## hydrogenated amorphous carbon with 36 atomic percent hydrogen (simulated as C₉₆H₅₄), one H2O molecule
r2SCAN on r2SCAN+rVV10 geometries results
remark: not checked against measurements; the glass is a bond-switching model; for the intact gas, which may also react with the glass
solution energy at the lowest site (from the free gas, negative if bound, median over 5 cells): -0.34 eV

## hydroxylated α-cristobalite SiO₂(101) (single silanols, 4.9 OH/nm²), band of the O-H stretch of hydrogen-bonded OH bonded to Si (the highest in wavenumber of 3 such; one mode per cell) at the reacting site after the step O-H* + Si(nPr)(OMe)3 → O-Si(nPr)(OMe)2* + MeOH, cell area 1.6 nm²
r2SCAN+rVV10 results
remark: the product may have lower forms
mean length of the stretching bonds: 0.972 Å
Cartesian force constant between the bond's two atoms (along the bond): 45.6 eV/Å²
hydrogen-bond length from H to O: 2.18 Å

## clean hexagonal La₂O₃(0001), Hf atom (in Cl3Hf; bonded to 3 Cl, and to 2 O of the surface) of the adsorbed product of the step HfCl4 → HfCl3* + Cl*, adsorbate coverage of 0.83 per nm²
r2SCAN on r2SCAN+rVV10 geometries results
remark: the product may have lower forms; a little less sure, as it converged slowly
Bader charge of Hf (with the core hole, counting its charge): 2.47 e
adsorbate's gain of Bader electrons with the core hole (which overstates the charge transfer): 0.49

## gas-phase ion-pair formation e⁻ + SiEt(NMe2)2 → Si(NMe2)2⁺ + C2H5⁻ + e⁻
r2SCAN-D4//ωB97X-D3(BJ) results
remark: not checked against measurements
thermochemical threshold energy at 0 K: 9.28 eV

## adsorbate-free Ru(0001), C atom (bonded to H, 2 C and Ru; one of 3 alike) of intact adsorbed (2,4-dimethylpentadienyl)(ethylcyclopentadienyl)ruthenium, adsorbate coverage of 0.99 per nm²
RPBE ΔSCF on r2SCAN+rVV10 geometries results
remark: its lab check passed, but had no case like this; partly dissociated, with a bond stretched by over 18%
core-level C 1s binding energy (from the Fermi level, calibrated to one measured line): 284.59 eV

## scission of surface-bound Ti(CH₃)(NH)Cl₃ into surface-bound Ti(CH₃)Cl₃ and NH on the N/Ti termination of TiN(100)
r2SCAN+rVV10//rev-vdW-DF2 results
remark: this method puts whole depositions too far uphill
reaction energy (each species adsorbed separately): 0.51 eV

## H adsorbed on clean Si(111)-2×2 (adatom and rest-atom structure), 3.9 atoms/nm², 1.53 nm² surface cell
RPBE//r2SCAN+rVV10 results
remark: r2SCAN+rVV10 missed its lab check on level shifts
shift of the vacuum level from the unmodified surface (against the potential deep in the slab): -0.34 eV

## SiO2 on Si(001) (model 2), model's only O atom bonded to one H and one Si in the amorphous SiO2 in a stack
PBEsol on HSE06 geometries results
remark: atoms' shifts narrowly missed their lab check; one small model of the interface
initial-state O 1s binding-energy shift (relative to the mean line inside the amorphous SiO2): -0.38 eV